Calculated properties

compound; symmetry; system; functional; remark; result
Pt5SbSi; P4/mmm; -; DFT (PBEsol); -; mean atomic volume 15.9 Å³ per atom
trigonal MnFe4Co; P3m1; -; MEAM (force field); -; "G_H 50.02 GPa; E_VRH 137.1 GPa; single-crystal elastic constant C11 244.4 GPa; single-crystal elastic constant C12 150.2 GPa; single-crystal elastic constant C13 126.6 GPa; single-crystal elastic constant C33 291.6 GPa"
baddeleyite (zirconia); -; zinc atom occupying a zirconium lattice site (ZnZr), 1-in-8 replacement; hybrid DFT (HSE06); -; "lattice parameter along the a axis 5.165 Å; cell length b 5.165 Å; c 5.352 Å; average distance from the dopant site to its 7 nearest neighbors 2.223 Å; ΔV_atom/V_atom 0.265 %"
trigonal Ba2H3I; P-3m1; neutral missing iodine atom (VI), 24-atom supercell; TASK; -; "total magnetic moment per cell 1 Bohr magnetons; highest spin moment of any atom 0.009 Bohr magnetons"
tetragonal Ti4VGe3 (101) surface; I4/mcm; d_slab = 11.1 Å; DFT-LDA; doubtful: it includes the strain energy of another functional's geometry; surface energy 2.23 J m⁻²
tetragonal digallium pentatelluride; I4/m; iridium atom occupying a tellurium lattice site (IrTe) (3-fold site), 1-in-20 replacement; PET-OMat-S (machine-learned potential); -; ΔE_sub 2.35 eV
rhombohedral ordered In0.25Al0.75As0.375Sb0.625; R3m; germanium atom occupying an antimony lattice site (GeSb) (site 5 of 5), 1-in-15 replacement; optB88-vdW; doubtful: it includes the strain energy of another functional's geometry; ΔE_sub 0.72 eV
Ge2BiGaTe5; R3m; neutral Bi vacancy, 36-atom cell, from the pure elements; rVV10; doubtful; energy of formation 1.66 eV
monoclinic Hf4Zr2CN5; C2/m; phosphorus atom occupying a nitrogen lattice site (PN) (site 2 of 3), 1-in-15 replacement; TM; -; density of states within about 0.4 eV of the Fermi energy 0.294 states/eV per atom
monoclinic ScSeS; C2/m; -; hybrid DFT (HSE06); -; "computed largest spacing between adjacent energy levels near the Fermi level 0.908 eV; computed highest occupied to lowest unoccupied eigenvalue gap 0.908 eV"
Ba3Ga2; C2/c; (110) surface, 6.1 Å film; hybrid DFT (HSE06); doubtful: it includes the strain energy of another functional's geometry; surface energy 0.30 J m⁻²
monoclinic W3Si5C8; Pm; phosphorus atom occupying a carbon lattice site (PC) (site 7 of 8), 1-in-16 replacement; hybrid DFT (HSE06); doubtful: the cell isn't fully relaxed; density of states within about 0.4 eV of the Fermi energy 0.204 states/eV per atom
tetragonal KNaSmNbO5 (100) surface; P4/nmm; d_slab = 8.5 Å; DFT (PBEsol); -; electron affinity 2.87 eV
monoclinic Mg8Rh3Au; C2/m; -; DFT (r2SCAN); -; computed VBM–CBM gap 0.00 eV
Sc2BiSe; R-3m; -; vdW-DF2; -; density of states within about 0.4 eV of the Fermi energy 0.561 states/eV per atom
monoclinic LiMgCl2Br; P21/m; neutral missing lithium atom (VLi), 30-atom host supercell, chemical potentials taken from the elemental phases; vdW-DF-cx; doubtful: it includes the strain energy of another functional's geometry; energy of formation 4.54 eV